HISS predicts that Al≡Si3 in place of •C≡Si3 near the {0001} 4H-SiC–SiO₂ interface (0.9 Å into the 4H-SiC from interface 2, the C face, (000-1), of 4H-SiC against SiO2) (remark: one site in one model; shallow levels aren't counted; includes a wider rearrangement of the stack; its depth differs with its charge) has a stable charge state in the p-type limit (EF at the top of the 4H-SiC valence band) of 4 e and a stable charge q for a Fermi energy at the 4H-SiC conduction-band edge of -1 e.